Calculations on an O vacancy with added 2 H near the interface of amorphous SiO2 on amorphous InGaZnO4 (model 2) (5.7 Å into the amorphous SiO2 from interface 1) with r2SCAN (remark: one site in one model; the passivant doesn't stay bonded at the defect; includes a wider rearrangement of the stack; its depth differs with its charge; not checked against measurements) yield a binding energy of 2 H relative to free atoms (positive = bound), with the Fermi level at the valence band maximum of amorphous InGaZnO4 of 6.94 eV and a −ΔE for the capture of 2 free H atoms, EF at midgap of a-InGaZnO4 of 5.43 eV. Calculations on O vacancy decorated with 2 H atoms near the amorphous Al2O3/amorphous InGa3Zn2O8 interface (1.2 Å into the amorphous Al2O3 from interface 1) with HSE06 (remark: one site in one model; a nearby site is lower; a lower state of another sort isn't counted; includes a wider rearrangement of the stack; a lower structure may be missing; the passivant doesn't stay bonded at the defect; its depth differs with its charge; not checked against measurements) yield a binding energy of 2 H relative to free atoms (positive = bound), with the Fermi level at the valence band maximum of amorphous InGa3Zn2O8 of 10.37 eV and a −ΔE for the capture of 2 free H atoms, EF at midgap of a-InGa3Zn2O8 of 7.51 eV. Calculations on O vacancy decorated with 2 H atoms near the amorphous Al2O3/amorphous InGaZn4O7 interface (0.2 Å into the amorphous Al2O3 from interface 1) with r2SCAN (remark: one site in one model; a nearby site is lower; a lower state of another sort isn't counted; not checked against measurements) yield an Eb relative to 2 free H atoms (positive if bound), at fixed charge q = +1 of 3.70 eV.